formula, symmetry, case, theory, substitution energy E_sub [eV]
HfZr2SnS8, P3m1, "Cl substituting for S (site 1 of 8), 1 in 24", MACE-MPA-0+D3(BJ) (machine-learned potential), -0.25